{"formula": "LiSc₂Os (111) surface", "sg": "Fm3̄m", "xc": "r2SCAN+rVV10", "surface formation energy [J/m2]": 1.50}